First-principles data

At the AM05 level, In$_2$Ga$_3$AlNP$_5$ (Cm) (remark: doubtful: it includes the strain energy of another functional's geometry) shows a mixing energy relative to In$_5$AlNP$_5$ and Ga$_5$AlNP$_5$ in the Cm structure of -8.829 meV per atom.
At the r²SCAN0 level, In$_4$GaAlNP$_5$ (Cm) (remark: doubtful: the cell and its end members may not have kept one structure) shows a mixing energy relative to In$_5$AlNP$_5$ and Ga$_5$AlNP$_5$ in the Cm structure of 62.13 meV per atom.